Calculated properties

Formula  Space group  System  Functional  Remark  Result
alpha-quartz SiO2  P3221  vacancy of O, charge -1, spin 1/2, about C1 symmetry, nucleus: O with 2 Si at 1.61 Å, 3.88 Å from the atom with the most spin  PBEsol on HSE06 geometries  a lower, rearranged state exists  isotropic hyperfine parameter a for ¹⁷O -6.91 MHz; anisotropic part b of the ¹⁷O hyperfine interaction (A∥ = a<sub>iso</sub> + 2b) -0.38 MHz; ¹⁷O nuclear quadrupole coupling e²Qq/h -5.28 MHz; spin density integrated over the atom's Voronoi cell 0.014 electrons
m-hafnium oxide  -  Ni<sub>Hf</sub> defect, charge 0, spin 1, about C1 symmetry, nucleus: O with 3 Hf at 2.04 to 2.18 Å, 4.02 Å from the atom with the most spin  r²SCAN on HSE06 geometries  the ground state is unsure; in a test radical the isotropic part was over 25% off the all-electron value  isotropic hyperfine parameter a for ¹⁷O -6.51 MHz; anisotropic part b of the ¹⁷O hyperfine interaction (A∥ = a<sub>iso</sub> + 2b) -5.17 MHz
IGZO  No. 10  V<sub>Ga</sub>–V<sub>O</sub> pair, Ga and Zn ordered in rows, charge 0, spin 1/2, on the O site with 2 Ga and 2 Zn at a mean 1.99 Å, about C1 symmetry, nucleus: O with 2 Ga at 1.88 to 2.17 Å and 2 Zn at 1.99 to 2.00 Å, 2.55 Å from the atom with the most spin  DD-PBE0 on HSE06 geometries  -  isotropic hyperfine parameter a for ¹⁷O -22.3 MHz; anisotropic part b of the ¹⁷O hyperfine interaction (A∥ = a<sub>iso</sub> + 2b) -13.4 MHz; spin density integrated over the atom's Voronoi cell 0.075 electrons
α-alumina  -  Si<sub>Al</sub>–H<sub>i</sub> pair, charge -1, spin 1/2, about C3 symmetry, nucleus: O with 3 Al at 1.78 to 1.88 Å, 2.6 Å from the atom with the most spin, mean of 3 alike  r²SCAN on HSE06 geometries  in a test radical the isotropic part was over 25% off the all-electron value  isotropic hyperfine parameter a for ¹⁷O -54.1 MHz; anisotropic part b of the ¹⁷O hyperfine interaction (A∥ = a<sub>iso</sub> + 2b) -7.31 MHz